First-principles data

the HfTi2SiO8 (1 0 0) surface (Cmm2) (9.6 Å slab) was studied in HISS+SOC (remark: doubtful: it includes the strain energy of another functional's geometry), where its E_surf equals 1.03 J/m².
Within DFT-r2SCAN, W8Sn (I4/mmm) is found to have a cell volume per atom of 16.4 Å3/atom.
RhAsS (P213) was studied in r2SCAN+D3(BJ), where its calculated direct gap E_g,dir equals 1.798 eV.
Within r2SCAN+D3(BJ), a neutral F interstitial defect in Hf4TaSe10 (P-3m1) (relative to the pure elements, supercell of 45 atoms) is found to have an E_f of -1.61 eV.
A Be-for-Si substitution in fluorite-type cobalt disilicide (Fm-3m) (1/32 substitution) was studied in DFT-r2SCAN, where its N(E) within ~0.4 eV of E_F equals 0.394 states/eV per atom.
Within DFT-r2SCAN, the Ti2CSb (10-10) surface (P63/mmc) (13.9 Å slab) is found to have a work function Φ of 3.28 eV.
the B2 CaPd (1 1 0) surface (12.3 Å slab) was studied in DFT-r2SCAN, where its work function Φ equals 3.09 eV.
the ZrGa2Al (1 0 0) surface (I-4m2) (3.9 Å slab) was studied in DFT-HSE06 (remark: doubtful: it includes the strain energy of another functional's geometry), where its E_surf equals 1.68 J/m².
Nb6FeAs2 (P-62m) was studied in DFT-PBEsol, where its elastic constant C33 equals 299.5 GPa, its elastic constant C44 equals 87.13 GPa, its VRH Poisson's ratio equals 0.315, its longitudinal sound velocity v_l (polycrystalline) equals 6.061 km/s, its transverse sound velocity v_t of the polycrystalline aggregate equals 3.152 km/s and its Θ_D (elastic) equals 415.4 K.
Pb substituting for Tl (site 2 of 2) in NaTl3Cu4Te2O12 (C2/m) (1 in 6) was studied in DFT-PBEsol (remark: not the ground state), where its total magnetic moment per cell equals 7 Bohr magnetons and its largest local spin magnetic moment μ_spin equals 0.542 Bohr magnetons.
Within HSEsol, BiTe2Br4 (P-1) is found to have a calculated widest gap in the density of states around E_F of 1.438 eV and a calculated HOMO-LUMO gap of 1.438 eV.
SrAl2As2 (P63/mmc) was studied in DFT-r2SCAN, where its calculated widest gap in the density of states around E_F equals 0.413 eV and its calculated HOMO-LUMO gap equals 0.413 eV.